Calculated properties

1. zinc-blende AlAs (No. 216), (110) biaxial strain, ε = +0.75%: PBEsol longitudinal wave speed cL in a polycrystal 5.770 km/s, transverse elastic wave velocity in the polycrystal 3.285 km/s, θD^el 381.5 K; vs observed: unstrained AlAs (F-43m): longitudinal speed of sound 5.7 km/s (approximate, derived from GaAs/AlAs superlattice line frequencies with elastic model, along growth axis, Raman folded acoustic phonons); unstrained AlAs (cubic, F-43m): Debye temperature 417 K (300 K)